First-principles data

HSE06@PBE run on Te (P3121) finished: theoretical E_g (direct) = 0.728 eV [experimental value: band gap 0.33 eV (hexagonal)]
PBE+U run on Ca6Mn5O15 (R32) finished: mean atomic volume = 12.5 Å³/atom
PW91 run on GeC2O6 (C222) (remark: doubtful: it includes the strain energy of another functional's geometry) finished: formation energy per atom = -0.89 eV atom⁻¹
DFT (PBEsol) run on ScLuAl2O6 (P-3m1) finished: electron effective mass m* = 0.40 m_e
DFT (PBEsol) run on NbCrB7C (Pm), on the lattice of VCrB7C finished: mean nearest-neighbour distance = 1.758 angstrom, average of the 12 shortest interatomic distances from the Nb site = 2.215 angstrom
PET-OMAD-S (machine-learned potential) run on NaMo3O9 (P6/mmm) finished: mean atomic volume = 13.8 Å³/atom
DFT (PBE) run on Au2ScGaS4 (P-3m1) finished: hole eff. mass (directional harmonic avg.) = 0.667 m_e, G_Hill = 20.76 GPa, VRH Young's modulus = 56.33 GPa, elastic stiffness c11 = 76.90 GPa, elastic stiffness c12 = 32.64 GPa
PET-OMat-S (machine-learned potential) run on Mn2PdZn (P4/mmm) (remark: not the ground state; without LO-TO splitting) finished: highest-frequency Γ mode without LO–TO splitting = 226 cm⁻¹
DFT (PBEsol) run on TiCrC2 (R-3m), under biaxial strain of -0.75% in the (11-20) plane finished: mean atomic volume = 8.8 Å³/atom
DFT (PBE) run on S (sulfur) (P3_121) (remark: doubtful: it relaxed to a cell whose proportions differ from the given one's by over 8%) finished: G_Hill = 3.90 GPa, VRH Young's modulus = 9.78 GPa, elastic stiffness c11 = 2.33 GPa, elastic stiffness c12 = 0.87 GPa, elastic stiffness c13 = 1.39 GPa [experimental value: S (Fddd): Young's modulus 19.5 GPa; S (orthorhombic, Fddd): shear modulus 5.3 GPa (single crystal, 298 K, isotropic average)]
PET-OMAD-S (machine-learned potential) run on Cd2ZnSeTe2 (P3m1), (0001) biaxial strain, ε_∥ = +1.5%, ε_⊥ = 0 finished: lowest ω_opt(Γ) (< 0 if imaginary) = 30.71 cm⁻¹
PET-MAD-S 1.6 (machine-learned potential) run on HfZrTiSe6 (P3m1) (remark: doubtful: it includes the strain energy of another functional's geometry) finished: formation energy per atom = -1.45 eV atom⁻¹
DFT (PBEsol) run on WN (tungsten mononitride) (P6_3/mmc), under biaxial strain of -3% in the (0001) plane finished: length of lattice vector a = 2.750 angstrom, lattice constant c = 11.72 angstrom, density = 17.12 g/cm³, mean nearest-neighbour distance = 2.143 angstrom, shortest center-to-vertex distance in the W coordination polyhedron = 2.125 angstrom, longest center-to-vertex distance in the W coordination polyhedron = 2.196 angstrom [experimental value: unstrained WN (phase not stated): density 15940 kg/m³]
PBEsol+D3(BJ) run on CdInGaS4 (P222) finished: formation energy per atom = -0.82 eV atom⁻¹
MACE-MPA-0 (machine-learned potential) run on MgCd4O5 (R3m) finished: mean atomic volume = 16.1 Å³/atom
GW (G0W0 from PBE) run on Na2Sb2TeSe3 (Pm), under biaxial strain of -3% in the (001) plane finished: theoretical energy band gap = 1.31 eV